LiY2TeBr5 in P1, #1 | rev-vdW-DF2 | crystallographic density Dx 5.03 g/cm3 | energy above the lowest-energy combination of other phases 93 meV/atom